First-principles data

1. AgNiSbS₃ (space group No. 19), Ni_{Sb}, in the growth that favours it most: r2SCAN with HSE06 band edges energy of formation for net charge +1 with the electron chemical potential at the VBM 1.88 eV, energy of formation for net charge 0 with the electron chemical potential at the VBM 1.17 eV, energy of formation for net charge -1 with the electron chemical potential at the VBM 2.12 eV
2. clinopyroxene CaZnGe₂O₆, Zn_{Ca}, in the growth that favours it most: r2SCAN with HSE06 band edges ΔH_f (E_F = E_VBM + E_g/2) 0.66 eV
3. 2H-AlN, V_{Al}, in the growth that favours it most: r2SCAN with HSE06 band edges energy of formation for net charge +3 with the electron chemical potential at the VBM 4.70 eV, energy of formation for net charge -2 with the electron chemical potential at the VBM 12.01 eV, energy of formation for net charge -3 with the electron chemical potential at the VBM 15.19 eV
4. CaY₂S₄ (space group No. 62), Hᵢ, in the growth that favours it most: r2SCAN with HSE06 band edges ΔH_f (E_F = E_VBM + E_g/2) 1.17 eV